{"formula": "aqueous cleavage of the Si-O bond of Si(CH3)3-OSiH3 (a cluster model of a low-k organosilicate) by water (helped by acetic acid)", "case": "adduct-free direct pathway, 1 M etchant, 3 added explicit waters", "xc": "ωB97M-V/C-PCM//B3LYP-D4", "remark": "this method missed its lab check", "Gibbs energy barrier at 25 °C (largest rise from the reactants or any minimum reached first) [kJ/mol]": 113.1, "log10 of the Eyring rate per bond in s⁻¹ (25 °C, 1 mol/L of etchant)": -7.0}